With hybrid DFT (HSE06), we obtain for an interstitial H atom near the interface of SiO2 with GaN(1-100) (host a-SiO2, depth from interface 1: 0.1 Å, bonded neighbors: 1 O at q = +1, 1 Si at q = -1) (remark: one site in one model; one charge is only metastable; the H stays a proton, with its electrons on the stack's own atoms; its depth differs with its charge; this method missed its lab check; includes rebonding) an ET,vert(0→+1) − EV(GaN) of 0.46 eV, an energy gained by relaxing the defect in charge state +1 from the geometry of charge state 0 of 3.01 eV and a total mass-weighted displacement, +1/0 of 10.5 amu^½ Å.
Calculations on Ga-vacancy defect near the interface of a pseudomorphically strained Al0.5Ga0.5N epilayer on GaN(0001) (d = 1.0 Å into Al0.5Ga0.5N from interface 2, (000-1) N-face of GaN abutting Al0.5Ga0.5N, NN: 4 N) with hybrid DFT (HSE06) (remark: one site in one model; a metastable level; the defect moves or rebonds away from this site; a broken-symmetry spin state; this method missed its lab check; includes rebonding) yield an ET,vert(+2→+1) − EV(GaN) of 2.76 eV, an energy gained by relaxing the defect in charge state +1 from the geometry of charge state +2 of 2.45 eV and a total mass-weighted displacement, +2/+1 of 10.8 amu^½ Å.